Computed values

According to optB88-vdW//r²SCAN+rVV10, the reaction O-H* + MoO2Cl2 → O-MoO2Cl* + HCl at a full inhibitor layer of butylphosphonic acid (bound by BuPO3H2 + OH* → PC4H10O3* + H2O; 3.4 per nm²), less one molecule per cell, on a-SiO2 slab with 4.1 surface OH per nm² (lateral cell area: 1.45 nm²) (remark: not checked against measurements; an unconfirmed saddle; one patch of a glass that a learned potential made; the slab has a lower form) has a transition-state energy relative to the separated reactants of -0.22 eV and a transition-state energy relative to the adsorbed state of 1.11 eV.

At the optB88-vdW//r²SCAN+rVV10 level, the reaction [S]* + Hf(NEtMe)4 → NEtMe* + [S]Hf(NEtMe)3* (Hf(NEtMe)4 = tetrakis(ethylmethylamido)hafnium) at a full inhibitor layer of butanethiol (bound by BuSH → C4H9* + S* + ½ H2; 2.7 per nm²) on bare W(110) (1.48 nm² cell) (remark: not checked against measurements; an unconfirmed saddle) shows a transition-state energy relative to the separated reactants of 0.11 eV.

According to HSE06-D3(BJ)//r²SCAN+rVV10, the reaction N-H* + Hf(OiPr)4 → N-Hf(OiPr)3* + iPrOH (Hf(OiPr)4 = tetraisopropoxohafnium) at a full inhibitor layer of acetylacetone (enol) (bound by Hacac + NH2* → C5H7O2* + NH3; 3.4 per nm²) on a-Si3N4 with 4.3 NH2/nm² and 4.3 NH/nm² (lateral cell area: 1.16 nm²) (remark: not checked against measurements; from a constrained structure, not a true saddle; its edge-sharing tetrahedra may be unusually reactive; one patch of a glass that a learned potential made; the slab has a lower form) has a transition-state energy relative to the separated reactants of 4.48 eV and a change in transition-state energy on inhibition, inhibited minus uninhibited, most favourable site on each surface of 5.70 eV.

At the PBE0-D3(BJ) on r²SCAN+rVV10 geometries level, the reaction Si-Si + H2O → Si-OH + H-Si of one molecule with one Si-Si bond in a-SiO_x with x = 1.75 (simulation cell: Si40O70) (lowest identified by screening such bonds) (remark: barely checked against measurements; the glass is a bond-switching model; probably about 0.2 eV too low, to judge by coupled cluster on molecules) shows a reaction barrier measured from the free molecule and the empty glass of 1.74 eV.

According to optB88-vdW//r²SCAN+rVV10, the reaction [C4H9S]* + HfI4 → I* + [C4H9S]HfI3 at a full inhibitor layer of butanethiol (bound by BuSH + OH* → C4H9S* + H2O; 3.3 per nm²) on a-HfO2 slab with 6.7 surface OH per nm² (lateral cell area: 1.19 nm²) (remark: not checked against measurements; from a constrained structure, not a true saddle; one patch of a glass that a learned potential made) has a transition-state energy relative to the separated reactants of -0.66 eV and a transition-state energy relative to the adsorbed state of 0.59 eV.

At the optB88-vdW//r²SCAN+rVV10 level, the reaction Hf(OtBu)4 → Hf(OtBu)3* + OtBu* (Hf(OtBu)4 = tetrakis(tert-butoxo)hafnium) at a full inhibitor layer of ethanol (bound by EtOH → C2H5O* + ½ H2; 4.7 per nm²), less one molecule per cell, on bare Cu(111) (1.48 nm² cell) (remark: not checked against measurements; includes a rearrangement of the surface; the inhibitors move aside, over an unknown barrier) shows a transition-state energy relative to the separated reactants of 0.18 eV, a transition-state energy relative to the adsorbed state of 1.43 eV and a change in transition-state energy on inhibition, inhibited minus uninhibited, most favourable site on each surface of 0.94 eV.

At the r²SCAN+rVV10 level, the reaction [C2H3O2]* + Hf(NMe2)4 → NMe2* + [C2H3O2]Hf(NMe2)3* (Hf(NMe2)4 = tetrakis(dimethylamido)hafnium) at a full inhibitor layer of acetic acid (bound by AcOH → C2H3O2* + ½ H2; 5.6 per nm²) on clean TiN(100) surface (lateral cell area: 1.78 nm²) (remark: not checked against measurements; from a constrained structure, not a true saddle) shows a transition-state energy relative to the separated reactants of 2.70 eV.

According to rev-vdW-DF2//r²SCAN+rVV10, the reaction Ru(tmm)(CO)3 → C7H5O3Ru* + H* (by C-H scission; Ru(tmm)(CO)3 = tricarbonyl(trimethylenemethane)ruthenium) at a full inhibitor layer of butylamine (bound by BuNH2 → C4H10N* + ½ H2; 2.5 per nm²) on bare (0001) face of ruthenium (lateral cell area: 1.57 nm²) (remark: not checked against measurements; the inhibitors move aside, over an unknown barrier) has a transition-state energy relative to the separated reactants of -0.01 eV, a transition-state energy relative to the adsorbed state of 0.53 eV, a change in transition-state energy on inhibition, inhibited minus uninhibited, most favourable site on each surface of 3.03 eV and a ΔE_rxn (separated reactants → adsorbed products) of -0.39 eV.

At the rev-vdW-DF2//r²SCAN+rVV10 level, the reaction [C4H9S]* + Hf(NMe2)4 → NMe2* + [C4H9S]Hf(NMe2)3 (Hf(NMe2)4 = tetrakis(dimethylamido)hafnium) at a full inhibitor layer of butanethiol (bound by BuSH → C4H9S* + ½ H2; 5.9 per nm²) on bare (110) face of molybdenum (lateral cell area: 1.54 nm²) (remark: not checked against measurements; an inhibitor lifts off the surface, over an unknown barrier; from a constrained structure, not a true saddle) shows a transition-state energy relative to the separated reactants of 6.45 eV and a transition-state energy relative to the adsorbed state of 6.99 eV.

According to PBE0-D3(BJ) on r²SCAN+rVV10 geometries, the reaction Sr-O + H2O → Sr-OH + H-O of one molecule with one Sr-O bond in a-SrTiO3 (mean value for 3 representative bonds) (remark: barely checked against measurements; a learned potential made the glass; probably about 0.2 eV too low, to judge by coupled cluster on molecules; the search is unsure in glasses with a metal; at some sites the attacked bond doesn't fully break; at some sites a higher saddle may lie on the way) has a reaction barrier measured from the free molecule and the empty glass of 0.15 eV.

According to HSE06-D3(BJ)//r²SCAN+rVV10, the reaction MoCl5 → MoCl4* + Cl* at a full inhibitor layer of 1-octanethiol (bound by OctSH + OH* → C8H17S* + H2O; 4.5 per nm²) on a-Al2O3 slab with 7.2 surface OH per nm² (lateral cell area: 1.11 nm²) (remark: not checked against measurements; from a constrained structure, not a true saddle; one patch of a glass that a learned potential made; the slab has a lower form) has a transition-state energy relative to the separated reactants of 1.97 eV and a change in transition-state energy on inhibition, inhibited minus uninhibited, most favourable site on each surface of 3.93 eV.

At the rev-vdW-DF2//r²SCAN+rVV10 level, the reaction MoO2Cl2 → MoOCl2* + O* at a full inhibitor layer of (dimethylamino)trimethylsilane (bound by SiMe3(NMe2) → SiC5H14N* + ½ H2; 2.0 per nm²), less one molecule per cell, on bare (0001) face of cobalt (lateral cell area: 1.47 nm²) (remark: not checked against measurements) shows a transition-state energy relative to the separated reactants of -1.95 eV, a transition-state energy relative to the adsorbed state of 0.53 eV, a change in transition-state energy on inhibition, inhibited minus uninhibited, most favourable site on each surface of -0.49 eV and a ΔE_rxn (separated reactants → adsorbed products) of -1.98 eV.